{"compound": "Au2TiAl", "space_group": "Fm-3m, #225", "system": "(311) face", "method": "DFT (PBEsol)", "WF [eV]": 4.34}
{"compound": "Ta4ZnB", "space_group": "P4/nbm, #125", "system": "(211) face", "method": "DFT (r2SCAN)", "WF [eV]": 4.59}
{"compound": "Dy3SiS2", "space_group": "Immm", "system": "(010) surface", "method": "DFT (r2SCAN)", "WF [eV]": 2.92}
{"compound": "Sr3Zn4Ge4", "space_group": "Immm, #71", "system": "(114) face", "method": "r²SCAN+rVV10", "WF [eV]": 3.62}
{"compound": "Hf5Zn3", "space_group": "P4/mmm, #123", "system": "(110) face", "method": "DFT (r2SCAN)", "WF [eV]": 4.27}
{"compound": "ZrBe", "space_group": "Pm-3m, #221", "system": "(100) face", "method": "DFT (r2SCAN)", "WF [eV]": 4.22}
{"compound": "corundum-type Ti2O3", "space_group": "R-3c", "system": "(0001) surface", "method": "r²SCAN+rVV10", "WF [eV]": 3.48, "experiment": "Ti2O3 (R-3c): work function 3.9 eV (single crystal, (10-12) face, UHV cleaved)"}
{"compound": "dhcp La", "space_group": "P6_3/mmc, #194", "system": "(20-23) face", "method": "DFT (r2SCAN)", "WF [eV]": 2.93, "experiment": "La (α, hexagonal, P63/mmc): work function 3.5 eV"}